First-principles data

amorphous InGaZnO4 (cooled at 270 K/ps), Zn atom (bonded to 4 O; 3.42 Å from the defect) at interstitial H (charge -1; as a hydroxyl; nearest metals Ga at 2.5 Å, Ga at 2.6 Å, Zn at 2.6 Å, Ga at 2.8 Å and Zn at 2.9 Å) by LAK on r2SCAN geometries (remark: such values missed their lab check; a learned potential made the glass; it may ionize in a larger cell; metals trap two of the electrons, and in HSE06 such forms are almost never as stable as charge +1; the sign means little, as η is near 1) → zinc-67 quadrupolar coupling C_Q 20.4 MHz
amorphous indium gallium zinc oxide with an atomic ratio of In:Ga:Zn = 3:1:1, Zn atom (bonded to 4 O; 2.50 Å from the defect) at an O vacancy holding two H (charge 0; as two H on metals; the missing O was bonded to 3 In and 1 Ga; nearest metals Ga at 1.8 Å, In at 2.3 Å, In at 2.7 Å, In at 2.7 Å and In at 3.4 Å) by HSE06 on r2SCAN geometries (remark: such values missed their lab check; a learned potential made the glass) → zinc-67 quadrupolar coupling C_Q -28.4 MHz
amorphous indium gallium zinc oxide with an atomic ratio of In:Ga:Zn = 1:3:2, Zn atom (bonded to 5 O; 3.94 Å from the defect) at an O vacancy holding one H (charge +1; as H on metal; the missing O was bonded to 3 Ga; nearest metals Ga at 1.7 Å, Ga at 1.9 Å, Ga at 2.0 Å, Zn at 3.5 Å and Zn at 3.5 Å) by LAK on r2SCAN geometries (remark: such values missed their lab check; a learned potential made the glass) → zinc-67 quadrupolar coupling C_Q -12.1 MHz
amorphous indium gallium zinc oxide with an atomic ratio of In:Ga:Zn = 4:2:3, Zn atom (bonded to 5 O at 1.96 to 2.15 Å), defect-free, quenched sample 6 by r2SCAN (remark: such values missed their lab check; a learned potential made the glass) → zinc-67 quadrupolar coupling C_Q 25.4 MHz, η (EFG) 0.44
amorphous indium gallium zinc oxide with an atomic ratio of In:Ga:Zn = 1:3:6, Zn atom (bonded to 5 O; 3.91 Å from the defect) at an O vacancy holding one H (charge -1; as H on metal; the missing O was bonded to 2 Ga and 2 Zn; nearest metals Ga at 1.3 Å, Zn at 1.8 Å, Zn at 2.0 Å, Zn at 3.1 Å and Ga at 3.6 Å) by HSE06 on r2SCAN geometries (remark: such values missed their lab check; a learned potential made the glass; metals trap two of the electrons, and in HSE06 such forms are almost never as stable as charge +1; includes a lasting rearrangement of the glass) → zinc-67 quadrupolar coupling C_Q 17.4 MHz
amorphous indium gallium zinc oxide with an atomic ratio of In:Ga:Zn = 5:1:3, Zn atom (bonded to 4 O; 3.95 Å from the defect) at interstitial H (charge -1; as a hydroxyl; nearest metals Zn at 2.5 Å, Zn at 2.6 Å, Zn at 2.6 Å, In at 2.9 Å and In at 2.9 Å) by LAK on r2SCAN geometries (remark: such values missed their lab check; a learned potential made the glass; metals trap two of the electrons, and in HSE06 such forms are almost never as stable as charge +1; includes a lasting rearrangement of the glass) → zinc-67 quadrupolar coupling C_Q 24.1 MHz
amorphous ternary oxide containing gallium and zinc in a mole ratio of 1 to 1, Zn atom (bonded to 4 O; 3.78 Å from the defect) at interstitial H (charge -1; as H on metal; nearest metals Zn at 1.7 Å, Zn at 1.8 Å, Ga at 2.5 Å, Zn at 3.1 Å and Ga at 3.3 Å) by LAK on r2SCAN geometries (remark: such values missed their lab check; a learned potential made the glass; usually not the lowest form at this charge) → zinc-67 quadrupolar coupling C_Q 13.6 MHz
amorphous indium gallium zinc oxide with an atomic ratio of In:Ga:Zn = 1:1:4, Zn atom (bonded to 4 O at 1.93 to 2.03 Å), defect-free, quenched sample 4 by r2SCAN with semicore states (remark: such values missed their lab check; a learned potential made the glass) → zinc-67 quadrupolar coupling C_Q -13.7 MHz
amorphous indium gallium zinc oxide with an atomic ratio of In:Ga:Zn = 1:1:2, Zn atom (bonded to 5 O; 3.16 Å from the defect) at interstitial H (charge -1; as H on metal; nearest metals In at 1.8 Å, In at 1.9 Å, Zn at 2.2 Å, Zn at 2.9 Å and Zn at 3.2 Å) by r2SCAN (remark: such values missed their lab check; a learned potential made the glass; usually not the lowest form at this charge; includes a lasting rearrangement of the glass) → zinc-67 quadrupolar coupling C_Q -6.5 MHz, η (EFG) 0.52
amorphous ternary oxide containing indium and zinc in a mole ratio of 1 to 5, Zn atom (with a share of the trapped electrons; neighbours O at 1.97, 1.99 and 2.00 Å; nearest metal Zn at 2.61 Å; 2.11 Å from the defect) at an O vacancy (charge 0; the missing O was bonded to 4 Zn; nearest metals Zn at 1.4 Å, Zn at 1.7 Å, Zn at 2.1 Å, Zn at 2.5 Å and Zn at 3.6 Å) by HSE06 on r2SCAN geometries (remark: such values missed their lab check; a learned potential made the glass) → zinc-67 quadrupolar coupling C_Q 9.6 MHz, η (EFG) 0.56
amorphous ternary oxide containing indium and zinc in a mole ratio of 1 to 1, Zn atom (bonded to 4 O; 3.51 Å from the defect) at interstitial H (charge -1; as H on metal; nearest metals Zn at 1.7 Å, In at 1.8 Å, In at 3.1 Å, Zn at 3.1 Å and In at 3.3 Å) by LAK on r2SCAN geometries (remark: such values missed their lab check; a learned potential made the glass; usually not the lowest form at this charge; includes a lasting rearrangement of the glass) → zinc-67 quadrupolar coupling C_Q -22.3 MHz
amorphous indium gallium zinc oxide with an atomic ratio of In:Ga:Zn = 1:2:1, Zn atom (bonded to 4 O at 1.91 to 2.20 Å), defect-free, quenched sample 2 by r2SCAN with semicore states (remark: such values missed their lab check; a learned potential made the glass) → zinc-67 quadrupolar coupling C_Q 28.9 MHz
amorphous ternary oxide containing indium and zinc in a mole ratio of 1 to 2, Zn atom (bonded to 4 O at 1.99 to 2.04 Å), defect-free, quenched sample 1 by LAK on r2SCAN geometries (remark: such values missed their lab check; a learned potential made the glass) → zinc-67 quadrupolar coupling C_Q -17.4 MHz
amorphous indium gallium zinc oxide with an atomic ratio of In:Ga:Zn = 2:1:2, Zn atom (bonded to 4 O; 3.28 Å from the defect) at interstitial H (charge -1; as a hydroxyl; nearest metals Zn at 2.6 Å, In at 2.7 Å, In at 2.7 Å, In at 2.8 Å and Zn at 3.0 Å) by r2SCAN (remark: such values missed their lab check; a learned potential made the glass; metals trap two of the electrons, and in HSE06 such forms are almost never as stable as charge +1; includes a lasting rearrangement of the glass) → zinc-67 quadrupolar coupling C_Q 31.4 MHz, η (EFG) 0.48
amorphous ternary oxide containing gallium and zinc in a mole ratio of 1 to 5, Zn atom (bonded to 4 O; 3.98 Å from the defect) at an O vacancy holding one H (charge +1; as H on metal; the missing O was bonded to 2 Ga and 1 Zn; nearest metals Ga at 1.7 Å, Zn at 1.8 Å, Ga at 3.0 Å, Zn at 3.5 Å and Zn at 3.5 Å) by LAK on r2SCAN geometries (remark: such values missed their lab check; a learned potential made the glass; includes a lasting rearrangement of the glass) → zinc-67 quadrupolar coupling C_Q 25.6 MHz